Calculated properties

| formula | system | method | mean d_H-W to the surface prior to the kick [Å] | Bader charge on the kicked H atom before the kick [e] | average Bader charge on the bonded W neighbours prior to recoil [e] |
|---|---|---|---|---|---|
| initially clean W(110) with 21.2 H atoms added per nm² | recoil ejection of H from the surface, kick along the outward normal to the H atom, which has 2 H-W bonds to the surface and is outermost, 0.85 nm² cell at 0 K | DFT-r2SCAN | 1.89 | -0.33 | 0.52 |